When a surface Al atom (bonded to F and 4 O, and to Cl of the adsorbate; 1.8 Å below the adsorbate-free surface's top heavy atom) beside intact adsorbed HCl on amorphous Al2O3 with 7.2 F per nm² (coverage 0.90 per nm²) is calculated with PBEsol ΔSCF on r2SCAN+rVV10 geometries (remark: its lab check passed, but had no case like this; one small patch, and a learned potential made the glass; the surface is metastable, as it has a lower form; a bond of the surface opens), the ΔBE(Al 2p3/2) vs. the substrate peak is 0.67 eV.